Computed values

| Crystal | Space group | Case | Theory | Remark | Net spin moment of the cell [μB] | Largest spin moment on one atom [μB] |
|---|---|---|---|---|---|---|
| Ba2MnO3 | C2/c | Ga substituting for Mn, 1 in 4 | BLYP | not the ground state | 14 | 4.165 |
| cubic Ga₄ZnMgO₈ | F4̄3m | neutral Va_{Ga}, periodic cell with 28 atoms | PBE | - | 3 | 0.391 |
| wurtzite zinc sulfide | P6₃mc | Fe_{Zn}, 25% Fe doping | PBE | - | 3.918 | 3.337 |
| WTe2 | - | Sb substituting for Te in a sheet, under +1% of biaxial strain in its plane, 7.14% Sb | LDA | doubtful | 0.007 | 0.001 |